Simulation summary

GW (G0W0@r2SCAN) predicts that Al4GaN5 (I-4, tetragonal) (under uniaxial strain of +3% in the [110] direction) has a calculated E_gap of 4.62 eV.
HSE06@PBE predicts that CdS2Zn (P-4m2, tetragonal) ((110)-plane biaxial strain: +0.8%) has a calculated E_gap of 2.43 eV.